## O2PbSSn (space group P4/mmm)
GGA-PBE results
remark: without LO-TO splitting
highest phonon wavenumber at q = 0 (without LO–TO splitting): 587 cm-1